{"compound": "Na3Li3Lu4O9", "space_group": "No. 10", "method": "HSE", "net magnetic moment μ [μB per atom]": 0.00}
{"compound": "V2CSb", "space_group": "No. 194", "method": "r²SCAN", "net magnetic moment μ [μB per atom]": 0.00}
{"compound": "half-Heusler ThNiSn", "method": "r²SCAN", "net magnetic moment μ [μB per atom]": 0.00}
{"compound": "GeBrCl", "space_group": "No. 160", "method": "r²SCAN", "net magnetic moment μ [μB per atom]": 0.00}
{"compound": "In3TaS2", "space_group": "No. 160", "method": "r²SCAN+rVV10", "net magnetic moment μ [μB per atom]": 0.00}
{"compound": "YNiH6", "space_group": "No. 166", "method": "r²SCAN", "net magnetic moment μ [μB per atom]": 0.00}
{"compound": "Sc2BeBSe", "space_group": "No. 187", "method": "r²SCAN", "net magnetic moment μ [μB per atom]": 0.00}
{"compound": "Mo2TcC", "space_group": "R-3m", "method": "r²SCAN", "net magnetic moment μ [μB per atom]": 0.00}
{"compound": "HgSbTeO6", "space_group": "No. 149", "method": "r²SCAN+rVV10", "net magnetic moment μ [μB per atom]": 0.00}
{"compound": "Y3AgCuAuTe6", "space_group": "No. 8", "method": "HSE", "net magnetic moment μ [μB per atom]": 0.00}
{"compound": "AgInSn", "space_group": "No. 216", "method": "r²SCAN", "net magnetic moment μ [μB per atom]": 0.00}
{"compound": "La2SiAs", "space_group": "Cmcm", "method": "r²SCAN+rVV10", "net magnetic moment μ [μB per atom]": 0.00}
{"compound": "LiCaAsO4", "space_group": "P31c", "method": "r²SCAN", "net magnetic moment μ [μB per atom]": 0.00}
{"compound": "Cs3Bi2V3O12", "space_group": "No. 15", "method": "r²SCAN", "net magnetic moment μ [μB per atom]": 0.00}
{"compound": "Sc2CS", "space_group": "No. 166", "method": "r²SCAN", "net magnetic moment μ [μB per atom]": 0.00}
{"compound": "ZnSiN2 (zinc silicon nitride)", "space_group": "No. 122", "method": "r²SCAN", "net magnetic moment μ [μB per atom]": 0.00}